First-principles data

| compound | case | functional | remark | difference of the Hf 4f binding energy from that of gaseous HfF4 (the solid's counted from the valence band maximum of Si0.5Ge0.5, and the gas's from the vacuum level) [eV] |
|---|---|---|---|---|
| HfO2/SiO2 on Si0.5Ge0.5(001) strained to Si | mean line of the regular Hf atoms inside the amorphous HfO2 in a stack | PBEsol ΔSCF on HSE06 geometries | one small model of the interface; the alloy is an ordered stand-in | -7.47 |